Simulation summary

When a La-for-Si substitution (LaSi) in GeSi3 in P-4m2, #115 (an ordered alloy, on the 2g site with 2 Si + 2 Ge neighbours at a mean 2.38 Å, with the pure elements as reservoirs) is calculated with r2SCAN with HSE06 band edges (remark: not converged with the cell's size; not checked against measurements), the defect formation enthalpy with the Fermi energy at midgap is 2.19 eV and the energetically most favorable charge state, Fermi level halfway between VBM and CBM is 0.00 e.